First-principles data

compound, system, theory, remark, TS Mo···O distance (bond cleavage) [Å], "imaginary frequency of the transition state (magnitude, rigid slab) [cm-1]", "Q_ads^TS (Bader, net) [e]", ΔE_ZPE‡ for the forward reaction [eV]
reaction MoO2(acac)2* → MoO2(acac)* + acac* on Mo(321) precovered with 5.4 CH3 per nm², "1.67 nm² cell, acac: acetylacetonate", rev-vdW-DF2, "the barrier may be far too high, as the path may not begin at the reactant's lowest pose; the layer rearranges into a higher form than its reference, and a lower one may exist; the search may have missed a lower arrangement of the layer; DFT didn't follow the whole path", 2.13, 88, -2.33, 0.05